DFT results

GGA-PBEsol gives B2 CoFe a cell parameter a of 2.799 Å, a ρ of 8.692 g/cc, an average distance from each atom to its closest neighbor of 2.424 Å, a distance from cobalt to the closest atom in its first coordination shell of 2.424 Å and a longest Co bond length in the first coordination shell of 2.424 Å. Experimentally, it has a = 2.86 Å (wairauite) and a density of 8.2 g/cm³ (wairauite).

GGA-PBEsol gives CoPdZrSi2 (space group F222) (I-4m2 site ordering) a density of states N(E) averaged over approximately EF ± 0.4 eV of 0.622 states/eV per atom.

SevenNet-l3i5 (machine-learned potential) gives RuNiAu5Al (space group Pmm2) a formation energy from the elements of 0.0 eV per atom.

SOGGA11 gives MnGe2SSe2 (space group Imm2) a largest atomic spin magnetic moment of 4.328 μ_B.

SevenNet-0 (machine-learned potential) predicts that TaRhCoCd (space group I-4m2) (remark: doubtful: it relaxed to a cell whose proportions differ from the given one's by over 8%; without LO-TO splitting) has a highest-frequency Γ mode without LO–TO splitting of 167 cm⁻¹.

vdW-DF2 gives C5H4O3 (space group P21/c) (remark: doubtful) a hole effective mass mh* harmonically averaged over directions of 6.488 m0.

HSE gives SrPtGe2 (space group R-3m) (remark: doubtful: it includes the strain energy of another functional's geometry) a formation energy from the elements of -0.8 eV per atom.

SevenNet-l3i5 (machine-learned potential) gives Mn4GaTl (space group Cmmm) (remark: doubtful: it relaxed to a cell whose proportions differ from the given one's by over 8%) a formation energy from the elements of 0.2 eV per atom.